DFT results

Within linear response in r²SCAN, Tm₄S₃ (space group Pm-3m) is found to have an electron-phonon coupling strength of 0.58.
Within linear response in PBEsol, Nb₂CaCN₂ (space group P6₃/mmc) is found to have an electron-phonon coupling strength of 0.55.
Within linear response in r²SCAN, Tc3N (space group P-3m1) (spin-orbit: if heavy) is found to have an electron-phonon coupling strength of 0.69.
NbZrCN (space group P4/mmm) (spin-orbit: if heavy) was studied in linear response in r²SCAN, where its electron-phonon coupling strength equals 0.92.
Within linear response in r²SCAN, CaGe (space group Pnma) (spin-orbit: if heavy) is found to have an electron-phonon coupling strength of 0.28.
Within linear response in PBEsol, ScNi2B2C (space group I4/mmm) is found to have an electron-phonon coupling strength of 0.92.
Within linear response in r²SCAN, C15 Be₂Cu (spin-orbit: if heavy) is found to have an electron-phonon coupling strength of 0.17.
Within linear response in r²SCAN, Ga₇Zn (space group Pm) (spin-orbit: if heavy) is found to have an electron-phonon coupling strength of 0.40.
Within linear response in r²SCAN, Zr6AlO (space group R-3) is found to have an electron-phonon coupling strength of 0.60.
Nb2CuZn5 (space group P4/mmm) was studied in linear response in r²SCAN, where its electron-phonon coupling strength equals 0.35.
Th4CSe3 (space group R-3m) was studied in linear response in PBEsol, where its electron-phonon coupling strength equals 0.40.
Na₃C₄S (space group Immm) was studied in linear response in r²SCAN, where its electron-phonon coupling strength equals 0.71.